Calculated properties

crystal; space group; case; functional; remark; result
β-silicon nitride; -; Zn_Si defect, neutral, 2 unpaired electrons, 1e20 defects/cm³; HSE06 (partly with r2SCAN force constants) + T-matrix and Boltzmann transport; "the same calculation in r2SCAN missed its lab check; leaves out scattering by the defect's spin or reorientation; may not be converged in the phonon mesh; this method makes the pure crystal's conductivity far too high; the force constants are rough"; "κL (⊥ c, 300 K) 53.1 W/(m K); κL ∥ c at 300 K 92.8 W/(m K)"
Aurivillius-phase SBT; Cmc2₁, no. 36; Cr_Bi defect; r2SCAN with HSE06 band edges; this method missed its lab check on levels; "zero-phonon line for electron capture in charge state +1 1.89 eV; relaxation energy for electron capture in charge state +1 1.26 eV"
gas-phase ion-pair formation e⁻ + Mg(tBu)2 → Mg(tBu)⁻ + tBu⁺ + e⁻; -; -; r2SCAN-D4//ωB97X-D3(BJ); not checked against measurements; thermochemical threshold at 0 K 7.46 eV
In-Zn-O in the amorphous phase (In:Zn at. ratio 1:2); -; "In atom (bonded to 5 O; to 6 O without the defect; 2.67 Å from the defect) at an O vacancy (charge +2; the missing O was bonded to 2 In and 2 Zn; nearest metals Zn at 2.3 Å, Zn at 2.3 Å, In at 2.7 Å, In at 3.0 Å and Zn at 3.0 Å)"; DFT (r2SCAN); "not checked against measurements; a learned potential made the glass; without the cell's charged background, about 0.2 eV higher per unit of positive charge; with the core hole its sign may differ"; "initial-state In 1s binding energy relative to the average for indium in the defect-free film 0.06 eV; initial-state indium 1s core-electron binding energy minus that of the same atom without the defect 0.41 eV"
the reaction Si2H6* → 2 SiH3* on Ru(0001) precovered with 11.8 F per nm²; -; 1.02 nm² cell; rev-vdW-DF2; "not checked against measurements; it may split as it lands; an adsorbed state may be short-lived"; ΔE_rxn (species adsorbed separately) -0.59 eV
Ir(111), with a quarter layer of O in fcc hollows (2×2); -; Cl atom (bonded to Al, and to Ir of the surface) of intact adsorbed AlMeCl2, coverage 0.98 per nm²; r2SCAN on r2SCAN+rVV10 geometries; at best metastable, as a reacted form is lower; "atoms-in-molecules (AIM) charge on Cl in the ground state -0.61 e; Bader charge on core-ionised Cl, counting the hole's positive charge -0.04 e; Bader electrons gained by the adsorbate upon core-hole creation (overestimates the charge transfer) 0.42"
o-hafnium dioxide; Pca2₁, no. 29; C_O–Ti_Hf complex, charge +1, spin 1/2, on the O site with 3 Hf at a mean 2.10 Å, about C1 symmetry, nucleus: O with 3 Hf at 2.12 to 2.22 Å and 1 Ti at 2.19 Å, 2.91 Å from the atom with the most spin; hybrid DFT (HSE06); "this charge is never the stable one; the electron may be partly the host's own"; p-projected spin magnetization within the atom's PAW sphere 0.008 electrons
V_Ga + 3H complex near the amorphous Al₂O₃/amorphous InGaZnO₄ interface; -; 2.2 Å into the amorphous InGaZnO4 from interface 1; DFT (r2SCAN); "one site in one model; includes a wider rearrangement of the stack; not checked against measurements"; binding energy relative to 3 separated H interstitials 4.7 Å deep in amorphous InGaZnO₄ (positive for binding), with the Fermi level at the a-InGaZnO₄ VBM -1.37 eV